{"compound": "ordered SrPd2P1.5Sb0.5", "space_group": "P-4m2, No. 115", "system": "Cd atom occupying a Sb lattice site, substituted fraction x = 1/4", "method": "DFT (PBEsol)", "energy of substitution [eV]": 0.47}
{"compound": "ZrIBr2", "space_group": "Amm2, No. 38", "system": "Se atom occupying an I lattice site, substituted fraction x = 1/8", "method": "r2SCAN+D3(BJ)", "energy of substitution [eV]": -0.19}
{"compound": "Ti12NiAl3", "space_group": "P4/mmm", "system": "Ge substituting for Al (site 2 of 2), 1 in 6", "method": "r2SCAN meta-GGA", "energy of substitution [eV]": -0.66}
{"compound": "SnSb2Te4", "space_group": "R-3m", "system": "Li substituting for Sn, 1 in 4", "method": "rVV10", "energy of substitution [eV]": -0.76}
{"compound": "ordered Hf0.6Zr0.4Se1.4Te0.6", "space_group": "P3m1, No. 156", "system": "P atom occupying a Se lattice site (site 6 of 7), substituted fraction x = 1/21", "method": "rVV10", "energy of substitution [eV]": 1.23}
{"compound": "Zr2N2Te", "space_group": "P-3m1", "system": "Hf substituting for Zr, 1 in 12", "method": "HSE06 hybrid DFT", "remark": "doubtful: it includes the strain energy of another functional's geometry", "energy of substitution [eV]": 0.07}
{"compound": "NbO-type molybdenum mononitride", "system": "F atom occupying a N lattice site, substituted fraction x = 1/12", "method": "HSE06 hybrid DFT", "energy of substitution [eV]": -2.35}
{"compound": "Ru2AlSi", "space_group": "P4/mmm", "system": "Fe substituting for Ru, 1 in 16", "method": "HSE06 hybrid DFT", "energy of substitution [eV]": 2.08}